With r²SCAN and r²SCAN+rVV10, we obtain for alpha-GeTe in R3m, rhombohedral a low-frequency dielectric constant of 82.
With DFT (r2SCAN), we obtain for KCaP3O9 in P-6c2 a low-frequency dielectric constant of 5.
With DFT (r2SCAN), we obtain for CaBe2P2 in P-3m1, trigonal a low-frequency dielectric constant of 14.
With DFT (r2SCAN), we obtain for AgTaTeO6 in P-31c, trigonal a low-frequency dielectric constant of 14.
Calculations on NiTi2O2(PO4)2 in P21/c with r²SCAN+U and HSE06 yield a low-frequency dielectric constant of 11.
Calculations on chalcopyrite AgAlS2 in I-42d with DFT (r2SCAN) yield a low-frequency dielectric constant of 8.
Calculations on Zn2In2O5 in P63/mmc with DFT (r2SCAN) yield a low-frequency dielectric constant of 14.
With r²SCAN+U and HSE06, we obtain for NiRhNbO6 in P42nm a low-frequency dielectric constant of 82.
With DFT (r2SCAN), we obtain for MnP4 in Cc, monoclinic a low-frequency dielectric constant of 22.
With DFT (r2SCAN), we obtain for La2MgZnSe5 in Cmc21 a low-frequency dielectric constant of 19.
Calculations on MgFeGeO4 in Imma, orthorhombic with r²SCAN+U and HSE06 yield a low-frequency dielectric constant of 9.
Calculations on Ni(VO)2(PO4)2 in P21/c, monoclinic with r²SCAN+U and HSE06 yield a low-frequency dielectric constant of 9.
With r²SCAN+rVV10 and HSE06, we obtain for AuSb2F12 in P-1, triclinic a low-frequency dielectric constant of 5.
With r²SCAN+U+rVV10 and HSE06, we obtain for FeTa2F12 in P-1, triclinic a low-frequency dielectric constant of 6.
Calculations on BaZnCr2O8 in R-3, rhombohedral with DFT (r2SCAN) yield a low-frequency dielectric constant of 10.
With r²SCAN and r²SCAN+rVV10, we obtain for vacancy-ordered double perovskite Cs2TeI6 a low-frequency dielectric constant of 9.
With DFT (r2SCAN), we obtain for CaSn2O4 in Imma a low-frequency dielectric constant of 15.
Calculations on CaSeO3 in P21/c, monoclinic with DFT (r2SCAN) yield a low-frequency dielectric constant of 9.
Calculations on GaZrMoO6 in P42nm, tetragonal with r²SCAN+U and HSE06 yield a low-frequency dielectric constant of 115.
Calculations on Zr2MoO6 in P-1 with r²SCAN+U and HSE06 yield a low-frequency dielectric constant of 22.
Calculations on CaLa2PdO6 in P21/c with DFT (r2SCAN) yield a low-frequency dielectric constant of 20.
With r²SCAN and PBEsol+U, we obtain for CuAl2Cr3Se8 in R3m, rhombohedral a low-frequency dielectric constant of 15.
Calculations on Si3As4 in P-43m with DFT (r2SCAN) yield a low-frequency dielectric constant of 14.
Calculations on Cu2NiO3 in Pmmn, orthorhombic with r²SCAN+U and HSE06 yield a low-frequency dielectric constant of 11.